Compound & Case & Method & Remark & NQCC C_Q for ¹⁷O [MHz] & EFG asymmetry parameter η \\
\hline
a-InGaZnO4 (cooling rate 3 K/ps) & O atom (bonded to 1 In, 1 Ga and 1 Zn; 3.62 Å from the defect) at interstitial H (charge +1; as a hydroxyl; nearest metals Zn at 2.4 Å, Zn at 2.5 Å, In at 2.6 Å, Ga at 2.9 Å and In at 3.0 Å) & r2SCAN & such values missed their lab check; a learned potential made the glass; includes a lasting rearrangement of the glass & 3.43 & 0.65 \\